Cu_2 cluster on α-cristobalite SiO2(101) (2.4 OSiMe3/nm², 2.4 OH/nm²), lowest form found, unreacted with the surface by r2SCAN+rVV10 (remark: this method missed its lab check; may include a change of the surface itself; an atom lies within the surface) -> energy per atom relative to the bulk metal 2.15 eV, binding energy per atom against free atoms (positive if bound) 1.98 eV
O vacancy with added F near the interface of SiO2 on Si0.75Ge0.25(001) strained to Si, 1.8 Å into the amorphous SiO2 from interface 1 by r²SCAN (remark: one site in one model; shallow levels aren't counted; its depth differs with its charge) -> stable charge with the Fermi level at the VBM of Si0.75Ge0.25 1 e, stable charge with the Fermi level at the CBM of Si0.75Ge0.25 -1 e